Simulation summary

According to r2SCAN, Al2ZnO4 spinel (Fd-3m, cubic) (uniaxial [110] strain of -1%) has an electron effective mass m* of 0.37 m0.